Ni2Cu4SiGeO10 (Cm, #8) by r²SCAN+rVV10 (remark: doubtful: it includes the strain energy of another functional's geometry) → alloy formation enthalpy from the C2/m parent compounds Cu2NiSiO5 and Cu2NiGeO5 1.544 meV atom⁻¹